Computed values

Co2NiPd [P4/nmm] by DFT (r2SCAN) → m(Ni) 0.82 μB, m(Pd) 0.27 μB
CrAu14Sb [Amm2] by DFT (r2SCAN) → magnitude of the Cr spin magnetic moment with spin-orbit coupling 3.82 μB
SrAuGa2Ge [Imm2] by DFT (r2SCAN) → bulk modulus B_0 68 GPa
ordered Rb0.5K0.5AsS2 [C2] by hybrid DFT (HSE06) → calculated minimum direct band gap 2.71 eV, calculated E_gap with SO coupling 2.62 eV
La3Ga4Cl [I4/mcm] by DFT (r2SCAN) → bulk modulus B_0 68 GPa
GaAsO3 [R3m] by DFT (r2SCAN) → average electron effective mass 0.38 m_e
CrPt6Au [P4/mmm] by DFT (r2SCAN) → magnitude of the Cr spin magnetic moment with spin-orbit coupling 2.98 μB
YPuS3 [Pnma] by DFT (r2SCAN) → mean Y Bader volume 14.4 Å³, mean Pu Bader volume 19.6 Å³, mean S Bader volume 25.7 Å³